Simulation summary

tetragonal BaO2 (I4/mmm), ε_biax = -4.5% in the (110) plane, all other strains zero; evGW0@r2SCAN; calculated smallest valence-to-conduction band gap at the same k-point 4.058 eV
NbIr2Ga (I4/mmm); DFT-PBEsol; mean atomic volume 14.8 Å³ per atom
In3AlN3P (P3m1); DFT (r2SCAN); mean density of states in a window of roughly ±0.2 eV centred on E_F 0.075 states/eV per atom
ordered In0.2Al0.8Sb (I-4); DFT (LDA); mean atomic volume 29.7 Å³ per atom
CdIn2SnO6 (R3), uniaxial strain ∥ [1-100]: +3%, transverse dimensions constant; DFT-PBEsol; uniaxial stress (tension positive) 7.385 GPa
ordered Ba0.5Sr0.5AgAs (P-3m1); DFT-PBEsol; Hill-averaged shear modulus G_H 34.22 GPa; Hill-averaged Young's modulus 84.85 GPa; elastic constant C11 126.2 GPa; elastic constant C12 42.44 GPa; elastic constant C13 28.60 GPa; elastic constant C33 66.41 GPa
MgCd2Se2Te (Imm2); PBE0; calculated band-gap energy 2.64 eV
Sc2AuIn (P4/mmm), at 0.5 gigapascals; DFT (r2SCAN); mean atomic volume 20.8 Å³ per atom